Computed values

With r2SCAN on HSE06 geometries, we obtain for V_{Si}-Ti_{Si} in 4H-SiC (space group P6_3mc) (4H polytype, charge -2, spin 1, on the hexagonal site of Si and the quasi-cubic site of Si, about Cs symmetry, nucleus: Si with 4 C at 1.84 to 1.90 Å, 3.7 Å from the atom with the most spin, mean of 2 alike) a spin-up minus spin-down electron count in the atom's Voronoi cell of 0.006 electrons.
With GGA-PBEsol, we obtain for vacancies created by randomly removing Ti atoms in orthorhombic TiSi2 (space group Fddd) (36% of Ti sites, equivalent to 11.9 per 100 total lattice sites) a smallest nearest-neighbour separation between titanium atoms of 2.90 angstrom, a shortest Ti–Si distance of 2.45 angstrom and a smallest nearest-neighbour separation between silicon atoms of 2.32 angstrom.